ordered Cs0.5Rb0.5Cl (space group Fm-3m) was studied in r²SCAN, where its crystallographic density Dx equals 3.62 g/cm3, its ΔE vs. competing phases equals 22 meV atom⁻¹ and its atomization energy per atom equals 3.22 eV per atom.
La2GeBr2 (space group P-3m1) was studied in r2SCAN+D4, where its crystallographic density Dx equals 5.00 g/cm3 and its ΔE vs. competing phases equals -11 meV atom⁻¹.